Calculated properties

Co (space group Fm-3m), free-standing 0.56 nm diameter [111] nanowire, 14 atoms per repeat | RPBE on rescaled PBEsol geometries (remark: a lower magnetic state may have been missed) | largest atomic magnetic moment 1.92 μB | lowest atomic magnetic moment (negative if opposed to the largest) 1.70 μB | net sum of the atomic magnetic moments (per 14-atom cell) 25.42 μB